HfO2 (polar orthorhombic Pca2₁) doped with Gd on 6.25% of the cation sublattice and charge-balanced by vacancies on 1.56% of O sites, film orientation (001), biaxial strain +2%, one Hf30Gd2O63 SQS, switching path: uniform, polar ↔ spacer layer swap by DFT (LDA) (remark: the same calculation in r2SCAN+rVV10 missed its lab check; probably an upper bound; real films switch at far lower fields) → intrinsic coercive field from the path's steepest slope (forward) 28.4 MV/cm, intrinsic coercive field from the path's steepest slope (backward) 25.4 MV/cm
RuSi (Pm-3m), uniaxial strain ⊥ (100), zero transverse strain by DFT (r2SCAN) (remark: run without spin, though a magnetic state lies lower at the highest stress; past the first instability in r2SCAN) → volume change (at 48% tensile strain) 48.0 %, volume change (at 51% tensile strain) 51.0 %
amorphous mixed oxide of indium, gallium and zinc in the atomic proportions 2:1:3, O atom (bonded to 1 In and 3 Zn; 2.78 Å from the defect) at interstitial H (charge -1; as a hydroxyl; nearest metals Zn at 2.3 Å, Zn at 2.4 Å, Ga at 2.7 Å, Zn at 2.9 Å and Ga at 3.0 Å) by DFT (r2SCAN) (remark: such values missed their lab check; a learned potential made the glass; it may ionize in a larger cell; metals trap two of the electrons, and in HSE06 such forms are almost never as stable as charge +1) → quadrupole coupling C_Q of ¹⁷O 2.52 MHz, field-gradient asymmetry η 0.67
BAs (F-43m) with C on 6.25% of the B sites (2.3×10²¹ cm⁻³), periodic array of neutral dopants, at the undoped r2SCAN lattice by DFT (r2SCAN) (remark: not checked against measurements) → change from spin-orbit coupling in the Fermi level's depth in the band (undoped host with as many electrons in rigid bands) 0.000 eV
InAlP2 (P-4m2), Se on P's site, with the pure elements as reservoirs by hybrid DFT (HSE06) (remark: not checked against measurements) → formation energy with Fermi level in mid gap -0.29 eV, most stable charge with Fermi level in mid gap 1 e, formation energy with Fermi level at valence band top (charge +1) -1.43 eV
amorphous HfO2 on amorphous InGaZnO4, O atom (bonded to 3 Ga at 1.87 to 1.92 Å; 3.0 Å from the defect's centre; 4.6 Å into the amorphous InGaZnO4 from the other interface) at an O vacancy (charge +2; 6.5 Å into the amorphous InGaZnO4 from the interface) in a stack by hybrid DFT (HSE06) (remark: one small model of the interface) → intrinsic-atomic-orbital (IAO) charge of O (ground state) -0.78 e
rutile TiO2 with 1 Ti replaced by Sr and 1 oxygen vacancy in a supercell of 12 formula units, stress-free P1 phase, most stable arrangement tested, ideal rutile frame with a ≤ b, single-domain state at fixed strain and 0 K by DFT (PBEsol) (remark: the same calculation in r2SCAN+rVV10 missed its lab check; the rutile cell is probably only metastable; the rutile cell is partly reconstructed; the rutile cell can't hold a distortion that may lower it; the cell is polar, so this may be a frozen ferroelectric's response; undoped rutile TiO2 comes out much too soft) → lowest principal static permittivity 58.2, middle principal static permittivity 62.0, highest principal static permittivity 71.7
bare GaN(10-10) following hydrogen adsorption, 12.2 × 10¹⁴ cm⁻² H added, lateral cell area of 0.99 nm² by r²SCAN+rVV10 → mean Bader charge (added H bonded to 1 Ga) -0.41 e, mean H-Ga bond length (added H bonded to 1 Ga) 1.559 Å
Co(0001) (clean surface), ordered monolayer of the alcohol C12H26O (R-OH → RO* + ½ H2, R = dodecyl), coverage 4.76 molecules nm⁻², 1 per surface cell by rev-vdW-DF2 (remark: not checked against measurements; uncertain by about 0.2 μB) → change in the ferromagnetic slab's spin moment on coating 0.1 μB per molecule
Ta2N (P-31m), He_i, additional low-energy He_i geometry, neighbours Ta ×4 and N ×3, nearest pristine-lattice Ta site at 1.44 Å by DFT (r2SCAN) (remark: rough, from a coarse k-mesh) → relaxation volume 5.8 Å³
rutile (TiO2), Tc_Ti, charge 0, spin 3/2, about D2h symmetry, nucleus: O with 2 Ti at 1.95 Å and 1 Tc at 2.00 Å, 2.0 Å from the atom with the most spin, mean of 2 alike by hybrid DFT (HSE06) → principal ¹⁷O hyperfine value (smallest in size) -0.41 MHz, principal ¹⁷O hyperfine value (middle in size) 1.20 MHz, principal ¹⁷O hyperfine value (largest in size) 5.02 MHz, core-polarization part of the isotropic ¹⁷O hyperfine coupling 1.53 MHz
clean Cu2O(111) slab, C atom (bonded to H, 2 C and Ru; one of 6 alike) of intact adsorbed Ru(EtCp)2, surface coverage 0.81 nm⁻² by PBEsol ΔSCF on r²SCAN+rVV10 geometries (remark: its lab check passed, but had no case like this; another termination may be more stable; the surface is metastable, as it has a lower form) → core-level C 1s binding energy (from the vacuum level of the adsorbate-free surface, calibrated to one measured line) 290.04 eV
a-InGaZnO4 (6.9 OH/nm²), band of the O-H stretch of OH bonded to two Zn (one mode per cell) at the reacting site before the step O-H* + MoO2Cl2 → O-MoO2Cl* + HCl, lateral cell size 1.2 nm² by rev-vdW-DF2 (remark: such values missed their lab check in r2SCAN+rVV10; one small patch, and a learned potential made the glass) → harmonic wavenumber 3507 cm-1
bare RuAl(110), ordered monolayer of the carboxylic acid C8H8O2 (R-COOH → RCOO* + ½ H2, R = benzyl), 3.19 molecules per nm², 2 per cell by BEEF-vdW on rev-vdW-DF2 geometries (remark: this kind of calculation missed its lab check; r2SCAN+rVV10's magnetism here may be an artefact; such changes were mostly too negative; a ring has leant over, and binds through its carbons) → change in work function on coating -1.13 eV
zincblende Si0.5Ge0.5, Re_Si, atomically ordered alloy, global-minimum geometry for each charge state q by hybrid DFT (HSE06) (remark: not checked against measurements) → isotropic principal value of the elastic dipole (positive if it expands the crystal) (charge +1, Fermi level at the valence band top) 2.6 eV
Ge-Ge bond cleavage in Ge(OH)3-GeH3 (a cluster model of germanium) by NH2O⁻ in aqueous solution, with 3 extra explicit water molecules and 1 M etchant, via an associative route by r²SCAN-D4/SMD//B3LYP-D4 (remark: this method missed its lab check; ωB97M-V's barriers for Ge and SiGe are far above those from measured etch rates) → Gibbs energy barrier at 25 °C (largest rise from the reactants or any minimum reached first) 81.3 kJ/mol, log10 of the Eyring rate per bond in s⁻¹ (25 °C, 1 mol/L of etchant) -1.5
OH-terminated amorphous Al2O3 (7.2 OH nm⁻²), P atom (bonded to 3 O and C) of intact adsorbed BuPO3H2, surface coverage 0.45 nm⁻² by HSE06 ΔSCF on r²SCAN+rVV10 geometries (remark: its lab check passed, but had no case like this; one small patch, and a learned potential made the glass; the surface is metastable, as it has a lower form) → core-level P 2p3/2 binding energy (from the vacuum level of the adsorbate-free surface, calibrated to one measured line) 139.31 eV
α-Ga2O3 (R-3c), As_O, q = +5, As relaxed off-site to a vacancy–interstitial-like geometry, no electron–phonon scattering, defect density 1e20 cm⁻³, isotropic average by PBEsol (partly with r²SCAN force constants) + T-matrix and Boltzmann transport (remark: the same calculation in r2SCAN missed its lab check on dopants that give free carriers; the defect's scattering is probably a little low) → lattice thermal conductivity at 300 K (free paths limited by boundaries to 20 nm) 4.13 W/(m K), lattice thermal conductivity at 300 K (free paths limited by boundaries to 100 nm) 5.33 W/(m K), lattice thermal conductivity at 300 K (free paths limited by boundaries to 1000 nm) 6.90 W/(m K)
indium gallium oxide (amorphous, 2 In per 1 Ga), O atom (bonded to 2 In and 1 Ga; 2.45 Å from the defect) at interstitial H (charge -1; as a hydroxyl; nearest metals Ga at 2.6 Å, In at 2.7 Å, In at 2.7 Å, In at 2.8 Å and Ga at 3.0 Å) by HSE06 on r²SCAN geometries (remark: such values missed their lab check; a learned potential made the glass; it may ionize in a larger cell; metals trap two of the electrons, and in HSE06 such forms are almost never as stable as charge +1) → quadrupole coupling C_Q of ¹⁷O 5.15 MHz
monoclinic ZrO2, N_O-N_O associate, charge +2, spin 1, on the O site with 3 Zr at a mean 2.09 Å and the O site with 3 Zr at a mean 2.09 Å, about C1 symmetry, nucleus: Zr with 6 O at 2.07 to 2.26 Å and 1 N at 2.28 Å, 2.28 Å from the atom with the most spin by hybrid DFT (HSE06) (remark: the ground state is unsure; the isotropic part is numerically unsure by about 3 MHz; the isotropic part lacks core polarization) → principal ⁹¹Zr hyperfine value (smallest in size) -16.6 MHz, principal ⁹¹Zr hyperfine value (middle in size) -17.0 MHz, principal ⁹¹Zr hyperfine value (largest in size) -28.7 MHz
amorphous mixed oxide of indium, gallium and zinc in the atomic proportions 4:1:1, O atom (bonded to 2 In, 1 Ga and 1 Zn; 3.11 Å from the defect) at an O vacancy (charge 0; the missing O was bonded to 2 In and 1 Ga; nearest metals Ga at 1.6 Å, In at 1.8 Å, In at 2.5 Å, In at 3.3 Å and In at 3.5 Å) by HSE06 on r²SCAN geometries (remark: such values missed their lab check; a learned potential made the glass) → quadrupole coupling C_Q of ¹⁷O -2.42 MHz
fluorine-terminated m-ZrO2(-111) with a F surface density of 18.0 nm⁻², reaction Zr(acnac)2* + F* + Hacnac(g) → Zr(acnac)3* + HF(g) (acnac = 4-iminopent-2-en-2-olate) at a top Zr atom (originally bonded to 6 F; already out on the surface, 6.4 Å from its lattice site), rebuilt surface structure, A_cell = 1.33 nm² by rev-vdW-DF2//r²SCAN+rVV10 (remark: not checked against measurements; crowded by its periodic images; includes a rearrangement of the surface; the last uptake includes an O atom's return to its site; the surface has many rebuilt forms, and lower ones may exist; the surface is metastable, as it has a lower form) → reaction energy of the ligand's uptake 0.69 eV
tetragonal (P42/nmc) phase of ZrO2 doped with Ho on 18.8% of cation sites, with 4.69% of the O sites vacant for charge compensation, σ = 0, single SQS configuration, Zr26Ho6O61 by r²SCAN+rVV10 (remark: nearer to cubic than to tetragonal) → mean Bader charge of Ho 2.22 e, mean Bader charge of Zr 2.69 e, mean Bader charge of O -1.36 e
α-cristobalite SiO2(101) with 4.9 single silanols per nm², band of the bend of OH bonded to Si (mixed with the motion of the slab's own bonds; the lower in wavenumber of 2 such; one mode per cell) at the reacting site after the step Ru(chd)(CO)3 → Ru(chd)(CO)2* + CO (chd = 1,3-cyclohexadiene), 1.6 nm² cell by r²SCAN+rVV10 (remark: the product may have lower forms) → share of the named motion in the band 53 %
aqueous-phase rupture of the Si–O linkage by HF in titanium silicate modeled as the cluster SiF3-OTi(OH)3, with 3 extra explicit water molecules and 1 M etchant, via an associative route by ωB97M-V/C-PCM//B3LYP-D4 (remark: this method missed its lab check; includes the metal's uptake of water; the metal may hold too few waters; forms with a further bridge, which can be much lower, were left out) → Gibbs energy of the third intermediate relative to the separated reactants (adduct, 25 °C) -8.5 kJ/mol, Gibbs energy of the fourth intermediate relative to the separated reactants (adduct, 25 °C) 4.1 kJ/mol, Gibbs energy of the fifth transition state relative to the separated reactants (Si-O breaks, 25 °C) 10.3 kJ/mol, Gibbs energy of the product complex relative to the separated reactants (25 °C) -8.6 kJ/mol
hexagonal BN, V_N-Mg_B associate, at the measured lattice, charge +1, spin 1/2, about Cs symmetry, nucleus: N with 3 B at 1.44 to 1.45 Å, 2.45 Å from the atom with the most spin, mean of 2 alike by DD-PBE0 on HSE06 geometries → isotropic ¹⁴N hyperfine coupling a 5.21 MHz, axial ¹⁴N hyperfine coupling b (A∥ = a + 2b) 1.65 MHz, quadrupole coupling eQVzz/h of ¹⁴N 0.28 MHz, net spin on the atom (in its Voronoi cell) 0.026 electrons
the reaction Cu(dmap)2* → Cu(dmap)* + dmap* on Al-terminated θ-CuAl2(001), dmap: 1-dimethylamino-2-propoxide by rev-vdW-DF2 → Cu-O distance in the transition state (breaking bond) 3.23 Å, magnitude of the transition state's imaginary frequency (rigid slab) 31 cm-1, net Bader charge on the adsorbate in the transition state -2.32 e
hydrogen interstitial defect in amorphous In-Ga-Zn oxide of metal composition In:Ga:Zn = 5:1:6, N = 162 atoms, sample 2 by DD-PBE0 + transition-state theory with r²SCAN prefactors (remark: a learned potential made the glass; the activation energy is too high, to judge by measurements) → log10 of the diffusivity's Arrhenius prefactor in cm²/s (charge +1, 100 to 400 °C) -2.1
bare InP(110), N atom (bonded to 2 C and Hf, and to In of the surface; one of 2 alike) of intact adsorbed Hf(NMe2)4, coverage 0.68 per nm² by r²SCAN ΔSCF on r²SCAN+rVV10 geometries (remark: not checked against measurements) → core-level N 1s binding-energy shift (relative to N bonded to 2 C and Hf in gaseous Hf(NMe2)4) 0.41 eV, initial-state part of the N 1s shift (relative to N bonded to 2 C and Hf in gaseous Hf(NMe2)4) 2.04 eV, final-state (screening) part of the N 1s shift (relative to N bonded to 2 C and Hf in gaseous Hf(NMe2)4) -1.63 eV
bond cleavage in adsorbed CH3CCH3 yielding CH3CCH2* + H* on the Mo/Si termination of tetragonal MoSi2(110) by r²SCAN+rVV10//rev-vdW-DF2 (remark: not checked against measurements) → reaction energy (each species adsorbed separately) 0.01 eV
gaseous Co(CO)(NO)(SMe2), name: carbonyl(dimethyl sulfide)(nitrosyl)cobalt by ωB97M-V//ωB97X-D3(BJ) (remark: spin-contaminated) → Co 3d share of the extra electron's orbital in the relaxed anion 79 %, C 2p share of the extra electron's orbital in the relaxed anion 6 %, share of the extra electron's orbital in the relaxed anion that lies outside the free atoms' occupied shells 5 %, root-mean-square radius of the extra electron's orbital in the relaxed anion 1.3 Å
the reaction Al(CH2CHCH2)(N(CH3)2)* → Al(N(CH3)2)* + CH2CHCH2* on Al-terminated Ni2Al3(10-11) by RPBE//rev-vdW-DF2 (remark: the barrier may be too low, as DFT didn't follow the whole path) → activation barrier from the adsorbed reactant 0.91 eV